r²SCAN+rVV10 predicts that a vacuum-separated Hf0.5Zr0.5O2 (010) slab containing 6 cation planes and constructed from the non-centrosymmetric orthorhombic structure (space group Pca2_1) (2 NH3 adsorbed for every 27 Å² of each face, alternately stacked Hf and Zr planes, polar direction parallel to c) (remark: the same calculation in HSE06 missed its lab check; sensitive to the arrangement of H; the k-mesh can miss a band edge) has a mean bulk-based ionization potential (IP) of the top and bottom surfaces of 4.52 eV. one-shot HSE06 on r²SCAN+rVV10 orbitals and geometries gives an isolated slab with 6 metal-atom layers built from bulk P21/c ZrO2 in the (100) orientation (adsorbate-free (2 × 1) surface unit cell) (remark: not checked against measurements; the k-mesh can miss a band edge) a mean IE of the two faces of 8.26 eV, an electron affinity averaged over both surfaces of 3.16 eV and a calculated band gap (counting any surface states) of 5.10 eV. HSE06 on r²SCAN+rVV10 geometries predicts that a free-standing (101) slab of tetragonal (P42/nmc) HfO2 with 2 cation layers (pristine surface, indexed using lattice parameters 3.6, 3.6 and 5.2 Å) (remark: not checked against measurements; the k-mesh can miss a band edge) has a mean IE of the two faces of 7.85 eV, an electron affinity averaged over both surfaces of 1.76 eV and a calculated band gap (counting any surface states) of 6.09 eV.